- tetragonal ZrO2 (P42/nmc), epitaxially strained to the (101) plane of the polar phase at +1% biaxial strain, in its own lowest-energy orientation: PBEsol (remark: the same calculation in r2SCAN+rVV10 missed its lab check) mean static permittivity (at fixed strain) 53.2, static permittivity normal to the film (at fixed strain, with its fourfold axis at about 45° to the film's normal) 43.0, lowest principal static permittivity (at fixed strain) 19.1, middle principal static permittivity (at fixed strain) 68.7, highest principal static permittivity (at fixed strain) 71.9
- polar orthorhombic (Pca21) HfO2 with Cd on 3.12% of the cation sites and compensating vacancies on 1.56% of the O sites, stress-free, one quasi-random Hf31CdO63 cell: PBEsol mean static permittivity (at fixed strain) 22.1, static permittivity along the long axis a (at fixed strain) 19.9, static permittivity along b (at fixed strain) 23.9, static permittivity along the polar axis c (at fixed strain) 22.5
- Zn-doped polar orthorhombic ZrO2 (Pca2₁) with Zn on 3.12% of cation sites and charge-compensating vacancies on 1.56% of O sites, (111)-oriented film at -2% biaxial strain, single Zr31ZnO63 special quasirandom structure: LDA (remark: not checked against measurements) mean static permittivity (at fixed strain) 24.3, static permittivity normal to the film (at fixed strain) 25.2, mean optical permittivity 5.46, static permittivity along the long axis a (at fixed strain) 20.2, static permittivity along b (at fixed strain) 24.9, static permittivity along the polar axis c (at fixed strain) 27.8
- Y,Gd-codoped polar orthorhombic (Pca2_1) Hf0.5Zr0.5O2 with Y on 6.25% and Gd on 6.25% of the cation sites and compensating vacancies on 3.12% of the O sites, σ = 0, single SQS configuration, Hf14Zr14Y2Gd2O62: LDA mean static permittivity (at fixed strain) 24.8, static permittivity along the long axis a (at fixed strain) 20.9, static permittivity along b (at fixed strain) 24.8, static permittivity along the polar axis c (at fixed strain) 28.7
- perovskite-type SrTiO3 in which lanthanum replaces 1 of the strontium atoms and aluminum replaces 1 of the titanium atoms in 4 formula units, lowest arrangement found, (110) film at -2% biaxial strain, space group Pm, pseudocubic axes a ≤ b, single domain at 0 K and fixed strain: LDA (remark: the same calculation in r2SCAN+rVV10 missed its lab check; for one orientation of the dopants; the cell is polar, so this may be a frozen ferroelectric's response; omits the quantum motion that keeps real SrTiO3 non-polar) mean static permittivity 59.3, static permittivity normal to the film 61.4, static permittivity along a 69.3, static permittivity along b 69.3, static permittivity along c 39.4
- polar orthorhombic (Pca21) Hf0.5Zr0.5O2, (001) film at +3% biaxial strain, one quasi-random Hf16Zr16O64 cell: r²SCAN+rVV10 (remark: not checked against measurements) mean static permittivity (at fixed strain) 26.9, static permittivity normal to the film (at fixed strain) 27.3, mean optical permittivity 4.88, static permittivity along the long axis a (at fixed strain) 21.4, static permittivity along b (at fixed strain) 32.2, static permittivity along the polar axis c (at fixed strain) 27.3
- monoclinic P21/c Hf0.5Zr0.5O2 with 3.12% cation-site Mg doping and 1.56% of O sites vacant for charge compensation, εxx = εyy = -2% referred to the polar phase's (111) plane, this phase's own lowest-energy orientation, one SQS realization, Zr16Hf15MgO63: PBEsol (remark: not checked against measurements; the monoclinic phase is strongly distorted) mean static permittivity (at fixed strain) 22.3, static permittivity normal to the film (at fixed strain, with its long axis at about 55° to the film's normal, its twofold axis at about 55° to the film's normal and the normal within its acute angle) 21.5, mean optical permittivity 5.06, lowest principal static permittivity (at fixed strain) 16.9, middle principal static permittivity (at fixed strain) 21.6, highest principal static permittivity (at fixed strain) 28.5
- monoclinic P21/c HfO2 with 12.5% cation-site Al doping and 3.12% of O sites vacant for charge compensation, σ = 0, single SQS configuration, Hf28Al4O62: LDA mean static permittivity (at fixed strain) 17.2, lowest principal static permittivity (at fixed strain) 14.3, middle principal static permittivity (at fixed strain) 18.3, highest principal static permittivity (at fixed strain) 19.1
- t-phase HfO2 (P42/nmc) doped with 6.25% Y (cation-site basis) and 3.12% F (anion-site basis), σ = 0, single SQS configuration, Hf30Y2O62F2: HSE06 (remark: the same calculation in r2SCAN+rVV10 missed its lab check; the tetragonal cell is distorted, and is tetragonal only on average; the cell is held, and may deform if free) mean static permittivity (at fixed strain) 30.8, lowest principal static permittivity (at fixed strain) 19.4, middle principal static permittivity (at fixed strain) 32.8, highest principal static permittivity (at fixed strain) 40.2
- Sn-doped monoclinic HfO2 (P21/c) with 3.12% of cation sites doped and uncompensated O vacancies on 3.12% of O sites, σ = 0, single SQS configuration, Hf31SnO62: LDA (remark: not checked against measurements) mean static permittivity (at fixed strain) 17.8, mean optical permittivity 5.24, lowest principal static permittivity (at fixed strain) 14.8, middle principal static permittivity (at fixed strain) 18.6, highest principal static permittivity (at fixed strain) 20.0
- polar Pca2₁ phase of HfO2 with 6.25 cat.% La and F on 3.12% of anion sites, σ = 0, single SQS configuration, Hf30La2O62F2: HSE06 mean static permittivity (at fixed strain) 21.7, static permittivity along the long axis a (at fixed strain) 18.8, static permittivity along b (at fixed strain) 23.3, static permittivity along the polar axis c (at fixed strain) 22.9
- carbon-doped ZrO2, monoclinic P21/c polymorph, 3.12% cation-site doping, σ = 0, single SQS configuration, Zr31CO64: LDA mean static permittivity (at fixed strain) 18.6, lowest principal static permittivity (at fixed strain) 15.9, middle principal static permittivity (at fixed strain) 19.5, highest principal static permittivity (at fixed strain) 20.5